Calculated properties

delafossite PdCoO2 | SevenNet-0 (machine-learned potential) | cell volume per atom 11.9 Å3/atom